First-principles data

formula; system; method; remark; result
initially bare Al(100), after adsorbing 0.8 H per nm²; reaction 1/2 H2(g) → H(surface), 1.27 nm² cell; r2SCAN+rVV10; this method missed its lab check; mean reaction energy between zero coverage and this coverage 0.04 eV
hydroxylated monoclinic HfO₂(-111), with 2.3 terminal OH and 2.3 bridging OH per nm², after replacing 4.6 OH per nm² by F; reaction OH(surface) + 1/2 F2(g) → F(surface) + 1/2 O2(g) + 1/2 H2(g), 1.31 nm² surface cell; HSE06//r2SCAN+rVV10; not checked against measurements; mean reaction energy between zero coverage and this coverage -0.72 eV
Si(111) with top-site H termination (one H per top Si atom) and 2.6 F per nm² substituted for H; reaction H(surface) + 1/2 F2(g) → F(surface) + 1/2 H2(g), 1.15 nm² surface cell; HSE06//r2SCAN+rVV10; r2SCAN+rVV10 missed its lab check on metals; mean reaction energy between zero coverage and this coverage -3.73 eV
H/Si₀.₅Ge₀.₅(100)-(2×1) (one H per dimer atom) + 1.6 O(ads) per nm²; reaction O(g) → O(surface), 1.23 nm² surface cell; rev-vdW-DF2//r2SCAN+rVV10; "r2SCAN+rVV10 missed its lab check on metals; a rebuilt layer, which a real surface needn't reach; one random arrangement of the alloy"; mean reaction energy between zero coverage and this coverage -6.58 eV
initially bare Cu(100), after adsorbing 23.7 O per nm²; reaction H2O(g) → O(surface) + H2(g), 1.01 nm² cell; r2SCAN+rVV10; "this method missed its lab check; a rebuilt layer, which a real surface needn't reach; its electronic state is in doubt; r2SCAN+rVV10's magnetism here may be an artefact"; mean reaction energy between zero coverage and this coverage 0.96 eV
initially clean bixbyite In₂O₃(111) with 13.5 adsorbed H atoms per nm²; reaction H(g) → H(surface), 1.78 nm² surface cell; rev-vdW-DF2//r2SCAN+rVV10; "not checked against measurements; a rebuilt layer, which a real surface needn't reach; electrons probably enter the slab's conduction band, so it's sensitive to the cell and method"; mean reaction energy between zero coverage and this coverage -2.56 eV
H/TiN(100) with 5.6 H atoms nm⁻² adsorbed on the originally clean surface; reaction 1/2 H2(g) → H(surface), 0.71 nm² surface cell; rev-vdW-DF2//r2SCAN+rVV10; "not checked against measurements; a rebuilt layer, which a real surface needn't reach"; "mean reaction energy between zero coverage and this coverage 0.16 eV; average ΔE of reaction over the coverage range from 2.8 per nm² to the present coverage 0.01 eV"
otherwise bare amorphous Al₂O₃ slab carrying 5.4 adsorbed HCl per nm²; reaction HCl(g) → HCl(surface, split or whole), 1.11 nm² surface cell; r2SCAN+rVV10; "not checked against measurements; a rebuilt layer, which a real surface needn't reach; one patch of a glass that a learned potential made"; "mean reaction energy between zero coverage and this coverage -1.50 eV; average ΔE of reaction over the coverage range from 2.7 per nm² to the present coverage -0.96 eV"
rearranged form of bare β-Si3N4(0001), after replacing 2 N by 3 O at 5.3 places per nm²; reaction 2 N(surface) + 3 H2O(g) → 3 O(surface) + 2 NH3(g), 1.50 nm² surface cell; r2SCAN+rVV10; "not checked against measurements; a rebuilt layer, which a real surface needn't reach; its edge-sharing tetrahedra may be unusually reactive; the slab may be too thin"; "mean reaction energy between zero coverage and this coverage -5.29 eV; average ΔE of reaction over the coverage range from 4.0 per nm² to the present coverage -4.27 eV"
AlN(10-10), with one NH2 on each top Al and one H on each top N, after replacing 2.2 NH2 per nm² by Cl; reaction NH2(surface) + 1/2 Cl2(g) → Cl(surface) + 1/2 N2(g) + H2(g), 0.93 nm² surface cell; RPBE//r2SCAN+rVV10; not checked against measurements; mean reaction energy between zero coverage and this coverage -1.08 eV
geminally hydroxylated α-quartz SiO₂(0001) (9.7 silanols per nm²) after 6.3 OH per nm² have been replaced with Cl; reaction OH(surface) + 1/2 Cl2(g) → Cl(surface) + 1/2 O2(g) + 1/2 H2(g), 1.44 nm² surface cell; r2SCAN+rVV10; not checked against measurements; mean reaction energy between zero coverage and this coverage 2.00 eV
H/RuAl(110) with 12.0 H atoms nm⁻² adsorbed on the originally clean surface; reaction H(g) → H(surface), 1.00 nm² surface cell; r2SCAN+rVV10; "this method missed its lab check; r2SCAN+rVV10's magnetism here may be an artefact"; mean reaction energy between zero coverage and this coverage -3.05 eV
OH-terminated β-Ga₂O₃(010) (5.8 terminal and 5.8 bridging groups per nm²) with 4.4 HF adsorbed per nm²; reaction HF(g) → HF(surface, split or whole), 1.37 nm² surface cell; HSE06//r2SCAN+rVV10; not checked against measurements; "mean reaction energy between zero coverage and this coverage -1.06 eV; average ΔE of reaction over the coverage range from 2.9 per nm² to the present coverage -1.11 eV"
clean p(2×2)-reconstructed Ge(100) surface with asymmetric (buckled) dimers after uptake of 7.8 Br atoms/nm²; reaction Br(g) → Br(surface), 1.28 nm² surface cell; RPBE//r2SCAN+rVV10; "r2SCAN+rVV10 missed its lab check on metals; a rebuilt layer, which a real surface needn't reach"; mean reaction energy between zero coverage and this coverage -2.27 eV
GaN(0001) surface with 3/4 ML NH₂ and 1/4 ML NH₃ atop Ga, after substitution of F for 1.0 NH₂ per nm²; reaction NH2(surface) + HF(g) → F(surface) + NH3(g), 1.05 nm² surface cell; r2SCAN+rVV10; "not checked against measurements; the polar slab has an unscreened field"; mean reaction energy between zero coverage and this coverage -1.29 eV
anatase TiO₂(101) after O-to-F exchange of 1.7 O atoms/nm² (2 F per O removed), starting from the clean surface; reaction O(surface) + 2 HF(g) → 2 F(surface) + H2O(g), 1.16 nm² surface cell; rev-vdW-DF2//r2SCAN+rVV10; not checked against measurements; "mean reaction energy between zero coverage and this coverage -1.32 eV; average ΔE of reaction over the coverage range from 0.9 per nm² to the present coverage -1.34 eV"
rearranged form of amorphous InGaZnO4 with OH, after replacing 1.7 OH per nm² by Br; reaction OH(surface) + 1/2 Br2(g) → Br(surface) + 1/2 O2(g) + 1/2 H2(g), 1.16 nm² cell; r2SCAN+rVV10; "not checked against measurements; one patch of a glass that a learned potential made"; mean reaction energy between zero coverage and this coverage 1.01 eV
initially clean wurtzite ZnO(10-10) surface after adsorption of 0.7 HCl molecules per nm²; reaction HCl(g) → HCl(surface, split or whole), 1.34 nm² surface cell; (RPA+rSE)@PBEsol//r2SCAN+rVV10; not checked against measurements; mean reaction energy between zero coverage and this coverage -2.01 eV
slab of Mo(110) with preadsorbed O (0.50 ML, 2×1 pattern, threefold hollow positions) and 14.3 Cl atoms subsequently adsorbed per nm²; reaction Cl(g) → Cl(surface), 1.12 nm² surface cell; r2SCAN+rVV10; "this method missed its lab check; a rebuilt layer, which a real surface needn't reach"; mean reaction energy between zero coverage and this coverage -2.92 eV
initially clean m-ZrO₂(-111) with substitutional S_O at an areal density of 10.5 nm⁻²; reaction O(surface) + H2S(g) → S(surface) + H2O(g), 1.33 nm² surface cell; r2SCAN+rVV10; "not checked against measurements; a rebuilt layer, which a real surface needn't reach"; "mean reaction energy between zero coverage and this coverage 0.47 eV; average ΔE of reaction over the coverage range from 6.8 per nm² to the present coverage 0.88 eV"
initially bare NiAl(110), after adsorbing 8.7 I per nm²; reaction HI(g) → I(surface) + 1/2 H2(g), 0.92 nm² cell; RPBE//r2SCAN+rVV10; "r2SCAN+rVV10 missed its lab check; a rebuilt layer, which a real surface needn't reach"; mean reaction energy between zero coverage and this coverage -0.73 eV